As5Te4 (space group P-3m1); vdW-DF-cx; crystal density: 6.53 g cm⁻³; signed distance to the hull of all other phases (positive above): 54 meV/atom; total density of states (TDOS) at EF: 0.45 per eV per atom
orthorhombic RhGe (space group Cmcm, orthorhombic); r²SCAN; crystal density: 8.86 g cm⁻³; signed distance to the hull of all other phases (positive above): 327 meV/atom; atomization energy per atom: 4.89 eV/atom; total density of states (TDOS) at EF: 0.43 per eV per atom [observed: RhGe (Pnma): density = 9.7 g/cm³ (experimental, not X-ray)]
Ge2SbAs3 (space group P3m1); r²SCAN+rVV10; crystal density: 5.28 g cm⁻³; signed distance to the hull of all other phases (positive above): 47 meV/atom; atomization energy per atom: 3.36 eV/atom; total density of states (TDOS) at EF: 0.07 per eV per atom
InAlP2 (space group P3m1); LAK; crystal density: 3.58 g cm⁻³; signed distance to the hull of all other phases (positive above): 49 meV/atom